Computed values

PBEsol gives CrRh$_4$CuGa$_2$ intermetallic (P4/mmm) a net moment of 0.0 μB per atom.